Computed values

- NdNiAl in P-62m: r2SCAN compression modulus 88 GPa
- Cu₆GaO₈ in Immm: r²SCAN+U+rVV10 compression modulus 156 GPa
- ordered Ta₇Te₅.₅Se₇.₅ in R3: r2SCAN compression modulus 53 GPa
- LiCuO₂ in C2/m: r²SCAN+U+rVV10 compression modulus 80 GPa
- CsFeTi₂O₆ in Immm: r²SCAN+U compression modulus 76 GPa
- AcNi₅ in P6/mmm: r2SCAN compression modulus 135 GPa
- Li₆MnO₄ in P4₂/nmc: r²SCAN+U compression modulus 90 GPa
- Ba3Ge4Se in I4/mcm: r²SCAN+rVV10 compression modulus 38 GPa
- Nb12BeAl4SiC6 in P-6: r2SCAN compression modulus 189 GPa
- Cu₃CdPd₁₂S₇ in R3m: r2SCAN compression modulus 127 GPa
- TiSb₂O₆(OH)₂ in C2/m: r²SCAN+rVV10 compression modulus 110 GPa
- TlB₄O₆ in R3̄: r2SCAN compression modulus 47 GPa